protolytic ligand substitution of TiF$_4$(g) with (CH$_3$)$_3$CNH$_2$(g) that produces Ti((CH$_3$)$_3$CNH)F$_3$(g) and releases HF(g) | ωB97X-D3(BJ) | Ti-F distance (reacting bond in the first reactant): 1.74 Å | Ti-F Mayer bond order (reacting bond in the first reactant): 0.98 | Hirshfeld charge on the Ti in the first reactant: 0.84 e | H-N distance (reacting bond in the second reactant): 1.02 Å | H-N Mayer bond order (reacting bond in the second reactant): 0.99
the gas-phase dissociative electron attachment e⁻ + Nb(NH2) → Nb⁻ + NH2 | r²SCAN-D4//ωB97X-D3(BJ) (remark: not checked against measurements; an atom's spin-orbit lowering may be too small) | thermochemical threshold energy at 0 K: 3.29 eV
Si–Si bond scission by aqueous HF$_2$⁻ in SiH$_2$(OH)-Si(GeH$_3$)$_3$ (SiGe cluster model), 3 further explicit waters, etchant at 1 mol/L, associative path | LC-ωPBE-D3(BJ)/SMD//B3LYP-D4 (remark: this method missed its lab check; the change with temperature is unreliable) | log10 of the Eyring rate per bond in s⁻¹ (80 °C, 1 mol/L of etchant): 1.5
tetragonal barium copper phosphide (BaCu$_8$P$_4$) in I4/m, r2SCAN structure | r²SCAN + spin-orbit coupling | product ρλ of resistivity and mean free path (constant mean free path, along a): 33.1 ×10⁻¹⁶ Ω m² | product ρλ of resistivity and mean free path (constant mean free path, along c): 12.6 ×10⁻¹⁶ Ω m² | product ρλ of resistivity and mean free path (constant mean free path, from the conductivity's mean over directions): 21.4 ×10⁻¹⁶ Ω m²
electron-induced dipolar dissociation of gaseous RuF5 into F⁻ and RuF4⁺ | PBE0-D3(BJ)//ωB97X-D3(BJ) (remark: not checked against measurements; a ground state's spin is unsure) | thermochemical threshold energy at 0 K: 10.94 eV
gaseous GaMe(dmae)⁺, singlet, cation of: (2-dimethylaminoethoxo)(methyl)gallium | ωB97X-D3(BJ) | zero-point energy: 5.004 eV
amorphous In-Ga-Zn oxide (In:Ga:Zn = 5:1:3), H atom (of a hydroxyl; nearest O at 0.991 and 1.78 Å; its O has Zn at 2.00 Å (which has 3 O), Zn at 2.11 Å (4 O), Zn at 2.16 Å (5 O)) at interstitial H (charge -1; as a hydroxyl; nearest metals Zn at 2.3 Å, Zn at 2.6 Å, Zn at 2.6 Å, In at 2.7 Å and Ga at 3.0 Å) | r2SCAN (remark: such values missed their lab check, which had only other elements; a learned potential made the glass; it may ionize in a larger cell; metals trap two of the electrons, and in HSE06 such forms are almost never as stable as charge +1) | quadrupole coupling C_Q of ²H: 0.221 MHz | field-gradient asymmetry η: 0.05
aqueous conversion of [Mn(C2H6O7P2)(H2O)4] (octahedral, sextet, ligand bound by 2 phosphoryl O, protonated at alcohol O and phosphoryl O ×2) to [Mn(C2H6O7P2)(H2O)5] (octahedral, sextet, ligand bound by 1 phosphoryl O, protonated at alcohol O and phosphoryl O ×2), balanced by liquid water; ligand, in any protonation state: 1-hydroxyethane-1,1-diphosphonate | r²SCAN-D4/SMD//B3LYP-D4 with no outer waters (remark: not checked against measurements) | standard Gibbs energy change at 25 °C: 17.6 kJ/mol
gas-phase ion-pair formation e⁻ + InMe3(PH3) → InMe2(PH3)⁺ + CH3⁻ + e⁻ | PBE0-D3(BJ)//ωB97X-D3(BJ) (remark: not checked against measurements) | thermochemical threshold energy at 0 K: 7.96 eV
gas-phase dissociative ionization e⁻ + SiMe3(O2CH) → SiMe2(O2CH)⁺ + CH3 + 2 e⁻ | CCSD(T)//ωB97X-D3(BJ) (remark: not checked against measurements) | thermochemical threshold energy at 0 K: 9.68 eV
[Zn(H$_2$O)$_6$]²⁺ + C$_2$H$_3$O$_2$⁻ = [Zn(C$_2$H$_3$O$_2$)(H$_2$O)$_5$]⁺ + H$_2$O (aqueous), ligand, in any protonation state: acetate | r²SCAN-D4/SMD//B3LYP-D4 with no outer waters (remark: the same calculation in ωB97M-V/SMD missed its lab check; the method's mean absolute error on like measurements is 8.8 log units) | log10 of the binding constant at 25 °C: 7.9
cubic Cu (copper) in Fm$\bar{3}$m, Ru impurity on the (111) surface, unreconstructed, with the B step (close-packed, with a triangular microfacet), on the vicinal (332) surface with terraces 11.7 Å wide, one Ru per 7.6 Å of step, with Ru in place of a top-layer Cu atom in the terrace's middle | PBEsol | magnetic moment of Ru: 0.0 μB
F⁻-induced Si–Ge bond scission in the SiGe model cluster SiH(GeH$_3$)$_2$-GeH$_3$ in water, 3 further explicit waters, etchant at 1 mol/L, associative path | ωB97M-V/C-PCM//B3LYP-D4 (remark: this method missed its lab check; the change with temperature is unreliable; ωB97M-V's barriers for Ge and SiGe are far above those from measured etch rates) | log10 of the Eyring rate per bond in s⁻¹ (80 °C, 1 mol/L of etchant): -1.1
In$_2$O$_3$ in the amorphous state, O atom (bonded to 3 In; 3.96 Å from the defect) at an O vacancy holding one H (charge +1; as H on metal; the missing O was bonded to 3 In; nearest metals In at 1.6 Å, In at 2.2 Å, In at 2.4 Å, In at 3.1 Å and In at 3.8 Å) | HSE06 on r²SCAN geometries (remark: such values missed their lab check; a learned potential made the glass; includes a lasting rearrangement of the glass) | quadrupole coupling C_Q of ¹⁷O: 3.74 MHz
iridium cluster (n = 6) on a monolayer WSe$_2$ support, unreacted with the surface | PBEsol (remark: the same calculation in r2SCAN+rVV10 missed its lab check; the program warned about an electronic state) | energy of the heaped or upright form less the flat-lying form: -1.53 eV
hexagonal molybdenum phosphide | RPBE + Boltzmann transport with electron-phonon scattering (remark: the same calculation in r2SCAN missed its lab check) | phonon-limited resistivity at 295 K (along a): 12.8 μΩ cm | phonon-limited resistivity at 295 K (along c): 9.41 μΩ cm | phonon-limited resistivity at 295 K (from the conductivity's mean over directions): 11.4 μΩ cm | electron mean free path at 295 K, as ρλ over the phonon-limited resistivity: 9.94 nm